Simulation summary

## amorphous SiO2 with 4.1 OH/nm², reaction MeSO3H → O3SMe* + H* (by O-H scission, opening one of the surface's Si-O bonds; MeSO3H = methanesulfonic acid), 1.45 nm² cell
optB88-vdW//r2SCAN+rVV10 results
remark: r2SCAN+rVV10 missed its lab check on barriers; a lower path may exist; one patch of a glass that a learned potential made; the slab has a lower form
reaction barrier from the adsorbed state: 1.31 eV
transition-state level, with the zero of energy at the separated reactants: -0.04 eV

## stepped Si(001)-2x1:H surface, SB steps, no rebonding at the edge, reaction GeH2(g) + H* → GeH3* (insertion in a surface bond) at a surface Si atom at a step's edge, 4.73 nm² cell
r2SCAN+rVV10 results
remark: not checked against measurements
energy barrier measured from the adsorbed state: 0.22 eV
ΔE‡ measured from the infinitely separated reactants: -0.75 eV
activation energy of the reverse reaction: 1.37 eV

## Si(001)-(2×1), bare except at the reaction site, reaction I* + H* → HI(g) (recombinative desorption) at the two atoms of one dimer (Si-I and Ge-H), 2.36 nm² cell
HSE06-D3(BJ)//r2SCAN+rVV10 results
remark: r2SCAN+rVV10 missed its lab check on barriers; no saddle was found
activation energy Ea: 2.64 eV

## β-Si3N4(0001) with 6.0 OH/nm² and 6.0 NH/nm², reaction Ru(acac)2(CO)2 → Ru(acac)2(CO)* + CO (Ru(acac)2(CO)2 = bis(acetylacetonato)dicarbonylruthenium), 1.50 nm² cell
r2SCAN+rVV10 results
remark: this method missed its lab check on barriers; a lower path may exist; the saddle may be that of another motion; the slab has a lower form
reaction barrier from the adsorbed state: 2.15 eV
transition-state level, with the zero of energy at the separated reactants: 1.23 eV